{"formula": "TiO(SO4)", "sg": "Pnma", "xc": "r2SCAN", "heat of formation [eV/atom]": -2.20, "experiment": "TiO(SO4) (phase not stated): formation enthalpy = -1637 kJ/mol (298 K)"}
{"formula": "KB6", "sg": "Pm-3m", "xc": "r2SCAN", "heat of formation [eV/atom]": -0.08}
{"formula": "SnS", "sg": "P6_3/mmc", "xc": "r2SCAN", "heat of formation [eV/atom]": -0.32, "experiment": "SnS (herzenbergite, Pnma): formation enthalpy = -24 kcal/mol"}
{"formula": "LiSnI3", "sg": "Imm2", "xc": "r2SCAN+rVV10", "heat of formation [eV/atom]": -0.83}
{"formula": "KLi3O2", "sg": "I4/mmm", "xc": "PBE", "heat of formation [eV/atom]": -1.49}
{"formula": "CsSb3O4I2", "sg": "P1", "xc": "r2SCAN", "heat of formation [eV/atom]": -1.28}
{"formula": "W2ReSi2", "sg": "I4/mmm", "xc": "r2SCAN", "heat of formation [eV/atom]": -0.13}
{"formula": "KNO2F(NO3)", "sg": "Amm2", "xc": "r2SCAN", "heat of formation [eV/atom]": -0.79}
{"formula": "Sn2SI2", "sg": "C2/m", "xc": "r2SCAN+rVV10", "heat of formation [eV/atom]": -0.41}
{"formula": "GaOCl", "sg": "Pca21", "xc": "r2SCAN+rVV10", "heat of formation [eV/atom]": -1.80}
{"formula": "Ra7BaPt", "sg": "I4mm", "xc": "r2SCAN", "heat of formation [eV/atom]": -0.21}
{"formula": "Sc2CuAl3", "sg": "R-3m", "xc": "PBEsol", "heat of formation [eV/atom]": -0.49}
{"formula": "CsCl-type ThSb", "xc": "r2SCAN", "heat of formation [eV/atom]": -0.93}
{"formula": "MgSb2Te4", "sg": "R-3m", "xc": "rev-vdW-DF2", "heat of formation [eV/atom]": -0.32}
{"formula": "InZrCl4F", "sg": "C2/m", "xc": "r2SCAN+rVV10", "heat of formation [eV/atom]": -2.14}
{"formula": "Ba3Sr2Ge3", "sg": "I-42m", "xc": "r2SCAN", "heat of formation [eV/atom]": -0.63}
{"formula": "GaAl4", "sg": "R-3m", "xc": "r2SCAN", "heat of formation [eV/atom]": 0.04}
{"formula": "ZnBe2S3", "sg": "Cc", "xc": "r2SCAN", "heat of formation [eV/atom]": -1.12}
{"formula": "Li2PdN", "sg": "P6/mmm", "xc": "r2SCAN", "heat of formation [eV/atom]": -0.24}
{"formula": "RaSrPt2", "sg": "P-6m2", "xc": "r2SCAN", "heat of formation [eV/atom]": -0.80}
{"formula": "Y2ReTc3", "sg": "P6_3/mmc", "xc": "PBEsol", "heat of formation [eV/atom]": -0.15}
{"formula": "CaBeSi", "sg": "I4_1md", "xc": "r2SCAN+rVV10", "heat of formation [eV/atom]": -0.33}
{"formula": "Y2Se3Br", "sg": "Immm", "xc": "rev-vdW-DF2", "heat of formation [eV/atom]": -1.76}
{"formula": "HoCu2In", "sg": "Fm-3m", "xc": "r2SCAN", "heat of formation [eV/atom]": -0.38}